Computed values

orthorhombic TiVMo2N2 [Amm2]; DFT (PBEsol); cell volume per atom: 12 Å^3/atom
orthorhombic CaHfN2 [Pmmn]; r2SCAN meta-GGA; bulk modulus: 131 GPa
Ga5N3As2 [C2]; r2SCAN+D3(BJ)-ATM+SOC; cell volume per atom: 15 Å^3/atom
orthorhombic BaMgS2 [Pmmn]; HSEsol; theoretical band gap: 3.1 eV